First-principles data

USOCl2 (space group No. 160) | LDA+U (remark: doubtful: the cell and its end members may not have kept one structure) | formation energy referenced to the R-3m phases of UO2Cl2 and US2Cl2: 26.00 meV/atom